Simulation summary

formula; symmetry; theory; calculated direct gap E_g^dir [eV]
BiInTe; Pnma; HSE06; 0.96
CdAlBiTe; R3m, no. 160; HSE06; 0.58